Calculated properties

ordered Mg0.5Zn0.5S (P-4m2, No. 115), Br-on-S substitution, +1.5% (001) epitaxial strain, dopant fraction 1/16 by DFT-HSE06 (remark: doubtful: the k-mesh, or the interpolation on it, may be too coarse) -> calculated maximum bandgap in the neighbourhood of the Fermi energy 3.603 eV